Computed values

Compound	Space group	Case	Theory	Remark	Result	experiment
delafossite silver cobaltite	R-3m	-	r2SCAN+U	-	magnetic moment 0.0 μB/atom	-
orthorhombic CaRhPdSi	Cmcm	-	DFT (r2SCAN)	-	formation energy -1.0 eV/atom	-
AlAs	Pbam	-	r2SCAN+rVV10	-	formation energy -0.6 eV/atom	AlAs (F-43m): formation enthalpy -27.8 kcal/mol, or -0.603 eV/atom (298 K)
triclinic Sr16Hf7TeO32	P1	-	PBE0	-	calculated band gap 4.0 eV	-
Na16Hg3Te8	I4/mmm	(301) surface	r2SCAN+rVV10	-	surface energy 0.3 J/m2	-
cubic Co3Rh12Ga	Im-3m	-	DFT (r2SCAN)	-	density 11.50 g/cm³; energy above competing phases 41 meV/atom; cohesive energy 5.21 eV/atom; states at Fermi level 0.92 per eV per atom	-
trigonal Nb3V9Au6C8	P3	-	DFT (r2SCAN)	-	formation energy -0.5 eV/atom	-
Cs2S	I4/mcm	-	r2SCAN+rVV10	-	density 3.97 g/cm³; energy above competing phases 163 meV/atom; cohesive energy 2.66 eV/atom	Cs2S (Pnma): density 4.19 g/cm³ (direct density measurement), cohesive energy 2.74 eV per atom (heats of formation)
(-111)-oriented triclinic Tl4SiCS6 surface	P-1	-	r2SCAN+rVV10	-	surface energy 0.2 J/m2	-
tetragonal BaZr2GeO	P4/nmm	-	DFT (r2SCAN)	-	bulk modulus 84 GPa	-
monoclinic EuIn2Ga8HfF36	C2	-	DFT (r2SCAN)	-	shear modulus 29 GPa; Young's modulus 64 GPa	-
Ga4AlN5	I-4m2	-	hybrid DFT (HSE06)	-	calculated band gap 3.2 eV	Al0.2Ga0.8N (alloy, P63mc): optical gap 3.88 eV (film, 298 K, n-type, on sapphire, transmission cut-off near 320 nm, optical transmission)
tetragonal Pb2Cu2S2F3	P4/nmm	-	DFT (r2SCAN)	-	formation energy -1.4 eV/atom	-
(01-15)-oriented rhombohedral TlBa2TaO6 surface	R-3	-	DFT (r2SCAN)	-	surface energy 1.1 J/m2	-
(010)-oriented triclinic Ca15Ti15Ru2O48 surface	P1	-	DFT (r2SCAN)	may be polar	surface energy 1.2 J/m2	-
CsCl-type lithium auride	-	-	DFT (r2SCAN)	-	magnetic moment 0.0 μB/atom	-
tetragonal NaYIr3Si3	P4/nmm	-	DFT (r2SCAN)	-	volume 17 Å³/atom	-
trigonal Pd2Ta5Mo2N6	P3m1	-	r2SCAN+rVV10	-	density 13.36 g/cm³; energy above competing phases 54 meV/atom; cohesive energy 7.10 eV/atom; states at Fermi level 0.31 per eV per atom	-
tetragonal CaPr2Y2Pt2Bi	I-42m	-	DFT (r2SCAN)	-	shear modulus 22 GPa; Young's modulus 59 GPa	-
Cu3PSe2S2	Fmm2	-	DFT (r2SCAN)	-	density 4.92 g/cm³; energy above competing phases 17 meV/atom; cohesive energy 3.53 eV/atom	-
(10-13)-oriented trigonal SbSiAs4Te3 surface	P-3	-	DFT (r2SCAN)	-	surface energy 0.3 J/m2	-
(104)-oriented ThCr2Si2-type LaIr2Si2 surface	-	-	DFT-PBEsol	-	surface energy 1.8 J/m2	-
trigonal CsSc2O2N	P-3m1	-	r2SCAN+rVV10	-	magnetic moment 0.0 μB/atom	-
monoclinic Hf2ZrO6	P21/c	-	hybrid DFT (HSE06)	-	electronic permittivity 4.35; lowest optical vibration at Γ 65 cm⁻¹; highest vibration at Γ, with the longitudinal shift 816 cm⁻¹	-